DFT results

Task: estimate the DFT (r2SCAN) result for LiMg11HgAu5Al6O24 [P2/m].
Answer: calculated Kane energy at the minimum direct band gap 0.00 eV

Task: estimate the r²SCAN+D4 result for Ga4Ge3SiSe4 [R-3m].
Answer: calculated Kane energy at the minimum direct band gap 2.87 eV

Task: estimate the r²SCAN+rVV10 result for Ba16GeO17 [P21/m] (gap: HSE06, wavelength: 589, thickness: 500).
Answer: calculated Kane energy at the minimum direct band gap 2.83 eV

Task: estimate the DFT (r2SCAN) result for TiO2 [Pbcn] (gap: HSE06, wavelength: 405, thickness: 500).
Answer: calculated Kane energy at the minimum direct band gap 0.00 eV

Q: What does DFT (r2SCAN) give for Ca3IrO6 [R-3]?
A: The calculated Kane energy at the minimum direct band gap is 0.00 eV.